Compound & Symmetry & System & Functional & Remark & Result \\
\hline
SrCu₃Ge₂ & #12 & - & WC & doubtful: it includes the strain energy of another functional's geometry & formation energy per atom -0.3 eV atom⁻¹ \\
MgHf₅N₆ (010) surface & #12 & 4.7 Å film & vdW-DF2 & - & E_vac − EF 3.6 eV \\
Al₇P₄SbAs₂ & #1 & - & DFT (PBEsol) & doubtful & electron effective mass m* 0.31 mₑ \\
NaLa₂C₃O₉F & #187 & phosphorus dopant on an oxygen site (3-fold site), 1 in 27 & DD-RSH-CAM & - & calculated ε(lowest unoccupied) − ε(highest occupied) 3.655 eV; total magnetization of the cell 1 Bohr magnetons; maximum local spin moment 0.240 Bohr magnetons \\